Within r2SCAN, MoNb<sub>3</sub> (110) (P4/mmm, #123) is found to have a work function Φ of 4.51 eV.
Within r2SCAN+rVV10, Zr<sub>5</sub>SiSb<sub>3</sub> (0001) (P6<sub>3</sub>/mcm, #193) is found to have a work function Φ of 3.43 eV.
Within r2SCAN, Sn<sub>2</sub>Pd<sub>2</sub>Mg (101) (Pmmn, #59) is found to have a work function Φ of 4.44 eV.
Cu<sub>2</sub>MgY<sub>2</sub> (310) (P4/mbm, #127) was studied in r2SCAN, where its work function Φ equals 3.58 eV.
Within r2SCAN, AlRh<sub>5</sub>Ti<sub>2</sub> (201) (Pbam, #55) is found to have a work function Φ of 4.71 eV.
Within r2SCAN, Cu<sub>2</sub>Mg (210) (Fd-3m, #227) is found to have a work function Φ of 3.91 eV.
RhGeTe<sub>4</sub> (100) (C2/m, #12) was studied in r2SCAN+D4, where its work function Φ equals 5.02 eV.
The (100) surface of RuSn (Pm-3m) was studied in r2SCAN, where its work function Φ equals 4.30 eV.
The (211) surface of TiVTc2 (Fm-3m) was studied in r2SCAN, where its work function Φ equals 4.03 eV.
Within r2SCAN+rVV10, Os<sub>2</sub>TaTi (111) (Fm-3m, #225) is found to have a work function Φ of 3.86 eV.
Cu<sub>2</sub>AgGeTe<sub>4</sub> (001) (I-42m, #121) was studied in r2SCAN+rVV10, where its work function Φ equals 5.31 eV.
niobium arsenide (110) (I4<sub>1</sub>md, #109) was studied in r2SCAN, where its work function Φ equals 3.97 eV.
Bi<sub>3</sub>Te<sub>2</sub>Se<sub>2</sub> (10-1) (C2/m, #12) was studied in r2SCAN+rVV10, where its work function Φ equals 4.06 eV.
Within r2SCAN, Co<sub>5</sub>Fe<sub>6</sub>Mn (111) (Cmmm, #65) is found to have a work function Φ of 4.10 eV.
Rh<sub>2</sub>LiGe (110) (Fm-3m, #225) was studied in r2SCAN, where its work function Φ equals 4.17 eV.
Within r2SCAN+rVV10, PdNb<sub>2</sub>Te<sub>6</sub> (0001) (P-31m, #162) is found to have a work function Φ of 4.73 eV.
The (100) surface of LaOs2As2 (P4/nmm) was studied in r2SCAN+rVV10, where its work function Φ equals 4.01 eV.
Ni<sub>4</sub>La<sub>3</sub>P<sub>4</sub> (013) (Immm, #71) (NM calculation) was studied in r2SCAN, where its work function Φ equals 2.69 eV.
Rh<sub>3</sub>SrSb<sub>2</sub> (201) (C2/m, #12) was studied in PBEsol, where its work function Φ equals 2.92 eV.
Within r2SCAN, Co<sub>3</sub>Y<sub>2</sub>Si (10-17) (R-3m, #166) is found to have a work function Φ of 2.96 eV.
Within r2SCAN, the (010) surface plane of HoRh4Si2 (Pnma) is found to have a work function Φ of 4.12 eV.
Within r2SCAN, Y<sub>2</sub>AsS (10-14) (R-3m, #166) is found to have a work function Φ of 2.73 eV.
The (100) surface of Pd8Au2Te (C2/m) was studied in r2SCAN, where its work function Φ equals 4.75 eV.
Within r2SCAN+rVV10, the (221) surface plane of Ti2TcIr (Fm-3m) is found to have a work function Φ of 4.01 eV.